Calculations on Sr10(AsO4)6S [P-3, No. 147] with r2SCAN yield an average Sr Bader charge of 1.66 e, an average As Bader charge of 2.78 e, an average O Bader charge of -1.33 e and an average S Bader charge of -1.52 e.

Calculations on Fr2NiSe2 [Immm, No. 71] with HSE06 yield a theoretical Eg of 2.02 eV.